Calculated properties

Compound  Symmetry  Case  Functional  Remark  Result
substitutional Si on an Al site near the amorphous Al2O3/amorphous InGaZnO4 interface  -  z = 0.9 Å into a-Al2O3 (z = 0 at interface 1), bonding neighbors: 4 O  r2SCAN  one site in one model; shallow levels aren't counted  thermodynamically stable charge state for all Fermi levels in the gap of amorphous InGaZnO4 1 e
gas-phase reaction Sc(OMe)3 + NH3 → Sc(NH2)(OMe)2 + MeOH  -  -  transition-state theory on PBE0-D3(BJ)  not checked against measurements; the saddle lies below the separated products; the reactants first form a complex; the barrier from the reactants' complex may be much higher  log10 of the pseudo-first-order rate coefficient (s⁻¹) at 200 °C under 100 Pa of the co-reactant -0.1; log10 of the pseudo-first-order rate coefficient (s⁻¹) at 300 °C under 100 Pa of the co-reactant 1.4
F/Ru(10-10) with 17.4 F atoms nm⁻² adsorbed on the originally clean surface  -  reaction 1/2 F2(g) → F(surface), cell area 0.92 nm²  RPBE//r2SCAN+rVV10  r2SCAN+rVV10 missed its lab check; a rebuilt layer, which a real surface needn't reach; its electronic state is in doubt; r2SCAN+rVV10's magnetism here may be an artefact  average reaction energy from zero to this coverage -2.42 eV; mean reaction energy between 13.1 nm⁻² and this coverage -1.90 eV
polar orthorhombic HfO2  Pca21, orthorhombic  nearest-neighbor O_i–Zr_Hf pair, charge -1, spin 1/2, about C1 symmetry, nucleus: O with 1 O at 2.00 Å, 2 Hf at 2.06 to 2.07 Å and 1 Zr at 2.32 Å, part of the defect, 2.0 Å from the atom with the most spin  DD-PBE0 on HSE06 geometries  this charge is never the stable one; the electron may be partly the host's own  isotropic part of the ¹⁷O hyperfine tensor -85.1 MHz; ¹⁷O anisotropic hfi parameter (A∥ − a)/2 -60.5 MHz; oxygen-17 quadrupole coupling constant (QCC) -6.34 MHz; Voronoi spin population of the atom 0.368 electrons
amorphous Ta2O5 with 4.7 OH groups/nm²  -  C atom (bonded to 2 C and N) of intact adsorbed aniline, adsorbed at an areal density of 0.79/nm²  PBEsol ΔSCF on r2SCAN+rVV10 geometries  not checked against measurements; one small patch, and a learned potential made the glass; the surface is metastable, as it has a lower form  C 1s core-level shift (CLS) referenced to C bonded to N and 2 C atoms in gas-phase PhNH2 -0.68 eV
cleavage of SiH3* into SiH2* and H* on CsCl-structured RuSi(110) with Ru/Si termination and 14.4 preadsorbed Si per nm²  -  A = 0.97 nm²  rev-vdW-DF2  this method missed its lab check on clean surfaces' barriers; the barrier may be too high, as the path starts above the reactants' lowest state  TS energy shift, covered minus clean surface, gas-referenced 1.17 eV
ordered Mg0.25Zn0.75Se  P-43m, cubic  Ni_Zn, alloy with ordered site occupancies  HSE06  -  distance between Ni and its nearest neighbor Se in the 0 charge state 2.43 Å; off-center displacement of Ni (charge state 0) 0.13 Å; distance between Ni and its nearest neighbor Se in the -1 charge state 2.43 Å; off-center displacement of Ni (charge state -1) 0.00 Å
amorphous multicomponent oxide with In, Ga and Zn cations in a mole ratio of 1:3:6  -  O atom (bonded to 1 Ga and 3 Zn; 3.39 Å from the defect) at an O vacancy holding one H (charge -1; as H on metal; the missing O was bonded to 4 Zn; nearest metals Zn at 1.6 Å, Zn at 1.8 Å, Zn at 1.8 Å, Zn at 2.3 Å and Zn at 3.1 Å)  r2SCAN  not checked against measurements; a learned potential made the glass; metals trap two of the electrons, and in HSE06 such forms are almost never as stable as charge +1; without the cell's charged background, about 0.2 eV higher per unit of positive charge; with the core hole its sign may differ  initial-state O 1s binding energy relative to the average for oxygen in the defect-free film 0.57 eV; initial-state O 1s core-level shift (CLS) from the same atom's binding energy in the pristine structure -0.16 eV
vacuum-separated Hf0.5Zr0.5O2 (010) slab containing 6 cation planes and constructed from the non-centrosymmetric orthorhombic structure (space group Pca2_1)  -  P ∥ c, alt. Hf/Zr planes, O swapped for NH on both sides, 2 per side per 27 Å²  r2SCAN+rVV10  not checked against measurements; the bare film is only metastable  ΔE_rxn of the bare slab with NH3, evolving H2O, per O exchanged for NH (negative if exothermic) 0.906 eV
4H-SiC  P63mc, hexagonal  nearest-neighbor O_i–Be_Si pair, most stable geometry for each charge state  HSE06  not checked against measurements  lowest principal elastic dipole moment at charge 0 (positive sign: defect expands the lattice) -8.2 eV; second-largest principal component of the elastic dipole tensor for charge state 0 (positive if the defect expands the lattice) 8.4 eV; largest eigenvalue of the defect force-dipole tensor at charge 0 (positive when the defect expands the lattice) 20.0 eV
o-Hf0.5Zr0.5O2 (Pca2₁, polar) with 1.56% of O sites vacant and uncompensated  -  (111) film with εxx = εyy = +2% in the film plane, one Hf16Zr16O63 SQS supercell, all polar units switched together via the tetragonal phase  r2SCAN  not checked against measurements  polarization switching barrier 43.6 meV per formula unit; energy difference between the reversed and initial states at fixed dopant positions -4.6 meV per formula unit; switched charge density along c divided by two (Ps) 46.6 μC/cm²
Cu/ML-WS2 (single adatom) at 3% biaxial tension  -  -  rev-vdW-DF2  the same calculation in r2SCAN+rVV10 missed its lab check on metal adatoms  adsorption energy relative to the free atom (negative = bound) -1.177 eV
slab of AlN(0001) passivated with OH on ¾ of its uppermost Al atoms and H2O on the remaining ¼, at an added HCl coverage of 1.0 per nm²  -  cell area 1.00 nm²  HSE06//r2SCAN+rVV10  a rebuilt layer, which a real surface needn't reach; the polar slab has an unscreened field; the starting surface has a lower form  ΔV_vac relative to the unmodified surface, referenced to the bulk-like potential in the slab interior 0.81 eV
the aqueous cleavage of the Si-O bond of Si(OH)3-OH by water  -  6 further explicit waters, in pure water, associative path  ωB97M-V/SMD//B3LYP-D4  this method missed its lab check  electronic energy of the reactant complex relative to the isolated reactants -59.5 kJ/mol; Eel(TS1) − Eel(separated reactants) for Si–O bond formation with H transfer 6.4 kJ/mol; electronic energy of adduct IM1 with respect to the separated reactants 6.0 kJ/mol; electronic energy of TS2 (2 H transfers) relative to the separated reactants 17.5 kJ/mol; ΔE_elec of INT2 (adduct) vs. separated reactants -15.8 kJ/mol; electronic energy of TS3 (Si-O bond cleavage) relative to the separated reactants -14.9 kJ/mol
MFM capacitor at V = 0 (film: Pca21 ZrO2 (001), both electrodes: W (110))  -  8 cation planes thick, bcc W strained to fit the film, abrupt single-domain model, polarization counted from cubic fluorite, with 1/2 O removed and 1/2 N added for each outermost cation at its top interface, polarized away from the top interface  PBEsol on r2SCAN+rVV10 geometries  not checked against measurements  through-thickness electric field in the film (positive along P, negative against it) 2.3 MV/cm
vapor-phase conversion of SiH2(OCH3)2 and BH3 into SiH3OCH3 and BH2OCH3 by exchange of ligands  -  -  CCSD(T)//ωB97X-D3(BJ)  not checked against measurements  enthalpy of the singlet transition state relative to the separated reactants at 298 K -7.6 kJ/mol
hydroxylated α-cristobalite SiO2(101) (single silanols, 4.9 OH/nm²)  -  band of the antisymmetric C-H stretch of CH3 bonded to Si (6 modes per cell) at the reacting site before the step O-SiMe3* + Sn(NMe2)4 → O-Sn(NMe2)3* + SiMe3(NMe2) (earlier: SiMe3(NMe2) binds at O-H and loses NMe2 as HNMe2), simulation cell of 1.6 nm²  PBEsol  not checked against measurements  integrated IR absorption intensity per cell, polarised along the surface normal 7.8 km/mol
Si  -  nearest-neighbor Ni_i–Sn_Si pair, charge +1, spin 1/2, about Cs symmetry, nucleus: Ni with 5 Si at 2.26 to 2.38 Å and 1 Sn at 2.52 Å, part of the defect and with the most spin  r2SCAN on HSE06 geometries  transition-metal guests' couplings missed their lab check; sensitive to the k-mesh; the orbital term is left out, and may be large  ⁶¹Ni anisotropic hyperfine interaction constant b (A∥ = a + 2b) 15.4 MHz
bixbyite In2O3  Ia-3, cubic  nearest-neighbor Zn_In–Si_In pair, charge state 0, at the In site coordinated by 6 O at 2.13–2.23 Å  r2SCAN  -  Q_In (Bader, single atom at r = 4.6 Å from the defect centre) 1.94 e; Q_In (Bader, single atom at r = 5.7 Å from the defect centre) 1.93 e
molybdenum silicide (Mo3Si)  Pm-3n, cubic  P_i, alternative low-energy site, P coordinated by 5 Mo and 2 Si, 1.22 Å from the nearest ideal Mo position, with host Mo displaced off-lattice  PBEsol on rescaled r2SCAN geometries  not checked against measurements  energy above the r2SCAN most stable configuration, P neighboured by 1 Si and 3 Mo with host Si shifted from its lattice positions, ZPE not included -0.01 eV
tetragonal rutile SnO2  -  Rh_Sn, charge +1, spin 1, about D2h symmetry, nucleus: Sn with 6 O at 2.05 to 2.13 Å, 3.73 Å from the atom with the most spin, mean of 4 alike  HSE06  the isotropic part lacks core polarization  smallest-magnitude principal value of the ¹¹⁹Sn hyperfine tensor 13.0 MHz; intermediate-magnitude principal value of the ¹¹⁹Sn hyperfine tensor 13.5 MHz; largest-magnitude ¹¹⁹Sn A-tensor principal component 14.5 MHz
interstitial O near the interface of amorphous Al2O3 on amorphous In3GaZn2O8  -  2.3 Å into the amorphous Al2O3 from interface 1, bonded to 2 O at charge +2, bonded to 1 Al + 1 In + 1 Zn at charge -2  HSE06  one site in one model; its depth differs with its charge  net spin magnetic moment in charge state +1 1 μB; distance from the O atom to its nearest bonded neighbour, O, charge state +1 1.292 Å; intrinsic atomic orbital charge, O atom, q = +1 -0.19 e; max. Hirshfeld spin per atom (O, q = +1) 0.49 μB
InGaZnO4 in the amorphous phase  -  In atom (bonded to 5 O and 1 H; to 6 O without the defect; 2.08 Å from the defect) at an O vacancy with one H 3.5 Å away (charge -1; as H on metal; the missing O was bonded to 3 In and 1 Zn; the metals nearest to the vacant site are Zn at 1.5 Å, Zn at 1.7 Å, Zn at 1.8 Å, Zn at 2.4 Å and Zn at 3.2 Å)  r2SCAN  such values missed their lab check, which had only other elements; a learned potential made the glass; metals trap two of the electrons, and in HSE06 such forms are almost never as stable as charge +1; includes a lasting rearrangement of the glass  C_Q(¹¹⁵In) 144 MHz; η (EFG) 0.73
zircon (ZrSiO4)  -  W_Si  HSE06  -  ZPL for capture of a valence-band hole (initial charge state +1) 3.47 eV; relaxation energy for hole capture in charge state +1 1.33 eV; average phonon energy ⟨ħω⟩ for hole trapping at a defect of charge +1 77 meV; lower bound on the HR factor for hole capture at charge +1 17.3; classical NMP hole-capture barrier (initial charge state +1) 0.85 eV; photoluminescence peak energy for radiative recombination of a valence-band hole with the defect in charge state +1 2.13 eV
F on As's site in free-standing monolayer arsenene (buckled honeycomb)  -  -  dielectric-dependent range-separated hybrid r2SCAN  -  stable charge state at midgap Fermi level 0.00 e; q_max (stable charge states) 1 e; minimum stable charge state -1 e
Si0.5Ge0.5(100) surface with OH on the Si atom and H on the Ge atom of every dimer, on alternating sides of the dimer row  -  etch step (*GeH)(*Si)2Si(OH) + HF(g) + HF(g) → (*GeH)(*Si)2SiF + HF(g) + H2O(g) (HF replacing OH, with a second HF as the proton's relay), silicon atom with starting bonds of 1.66 Å to oxygen, 2.35 and 2.36 Å to silicon and 2.47 Å to germanium, losing the 1.66 Å bond, 1.22 nm² simulation cell  transition-state theory on rev-vdW-DF2//r2SCAN+rVV10  r2SCAN+rVV10 missed its lab check on barriers; one random arrangement of the alloy; the products lie above the transition state  decadic logarithm of the barrier-crossing rate constant in s⁻¹ from the adsorbed state at 25 °C -2.3; decadic logarithm of the barrier-crossing rate constant in s⁻¹ from the adsorbed state at 250 °C 3.7; decadic logarithm of the barrier-crossing rate constant in s⁻¹ from the adsorbed state at 600 °C 6.8
interstitial O near the interface of amorphous HfO2 on amorphous In2O3  -  6.8 Å into the amorphous In2O3 from interface 1, bonded to 1 In + 2 O at charge +2, bonded to 4 In at charge -2  HSE06  one site in one model; the defect moves or rebonds away from this site; its depth differs with its charge; this method missed its lab check  isotropic hyperfine coupling constant A_iso of the 17O nucleus with the most spin density, charge state -1 -36.8 MHz
elementary step CH3C(CH)NCCHN* → CH2C(CH)NCCHN* + H* at the Co/Si-terminated (110) surface of CoSi2  -  -  rev-vdW-DF2  -  carbon-hydrogen distance in the activated complex (bond being broken) 1.55 Å; absolute value of the transition-state imaginary frequency, frozen slab 862 cm^-1; net atomic Bader charges summed over the adsorbate in the transition state -3.57 e; change in forward activation energy on including zero-point energy -0.15 eV
gallium nitride (GaN)  -  nearest-neighbor Ga_i–P_N pair, total spin moment of 1 μB in the +2 charge state and 0 μB in the +1 charge state  DD-r2SCAN  one charge is never the lowest (negative U); such values missed their lab check  reorganisation energy λ for q = +2, starting at the q = +1 equilibrium geometry 0.90 eV; Huang–Rhys factor S for relaxation in charge state +2 from the geometry of charge state +1 42; effective mode energy in charge state +2, one-dimensional +2/+1 configuration coordinate 19 meV; reorganisation energy λ for q = +1, starting at the q = +2 equilibrium geometry 0.87 eV; Huang–Rhys factor S for relaxation in charge state +1 from the geometry of charge state +2 34; effective mode energy in charge state +1, one-dimensional +2/+1 configuration coordinate 22 meV
ZnF2(110) with one added ZnF2 unit  -  reaction Zn* + PMe3(g) → Zn(PMe3)* at the added Zn atom (originally bonded to 5 F), 1.65 nm² cell  ωB97M-V//r2SCAN+rVV10  not checked against measurements; a state may be metastable  energy of reaction for ligand uptake -1.88 eV
amorphous ZrO2 between TiN(001) electrodes with 5.2 more O per nm²  -  F on O's site (1.9 Å into the amorphous ZrO2 from the electrode's outer plane; nearest its centre are F at 0.0 Å, Ti at 2.1 Å and Zr at 2.2 Å) in a stack  PBEsol on r2SCAN geometries  atoms' shifts narrowly missed their lab check; one small model of the interface  defect-induced Ti 2p core-level binding-energy shift without final-state effects, for an individual atom 2.1 Å from the defect centre -0.19 eV; defect-induced Zr 3d core-level binding-energy shift without final-state effects, for an individual atom 2.2 Å from the defect centre 0.26 eV; defect-induced Zr 3d core-level binding-energy shift without final-state effects, for an individual atom 2.3 Å from the defect centre 0.14 eV; defect-induced O 1s core-level binding-energy shift without final-state effects, for an individual atom 2.6 Å from the defect centre 0.05 eV; defect-induced O 1s core-level binding-energy shift without final-state effects, for an individual atom 2.7 Å from the defect centre 0.04 eV; defect-induced O 1s core-level binding-energy shift without final-state effects, for an individual atom 2.8 Å from the defect centre 0.09 eV
sapphire (Al2O3)  -  Ni_i, charge -1, spin 1/2, about C1 symmetry, nucleus: O with 3 Al at 1.81 to 1.94 Å and 1 Ni at 1.98 Å, 1.98 Å from the atom with the most spin  r2SCAN on HSE06 geometries  this charge is never the stable one  oxygen-17 quadrupole coupling constant (QCC) 2.06 MHz; Voronoi spin population of the atom 0.072 electrons